| crystal | space group | system | functional | remark | result |
|---|---|---|---|---|---|
| Bi2O2Te | C2/m | - | r2SCAN | - | volume 22.8 Å³ per atom |
| InSn<sub>3</sub> | P-4m2, no. 115 | - | r2SCAN | - | formation energy 0.07 eV per atom |
| Tl<sub>2</sub>In<sub>2</sub>Ga<sub>2</sub>Te<sub>9</sub> | P-4, no. 81 | (1 2 0) slab | r2SCAN | perhaps lowered by a distortion | surface energy 0.19 J/m² |
| V<sub>3</sub>B<sub>7</sub>O<sub>13</sub>I | F-43c, no. 219 | temperature: 300 | Boltzmann equation in r2SCAN+U | - | mean width of the phonons, as a share of their frequency, in r2SCAN+U at 300 K 3.2 %; share of the lattice thermal conductivity that is tunnelling between modes at 300 K by the Boltzmann equation in r2SCAN+U 25.75 % |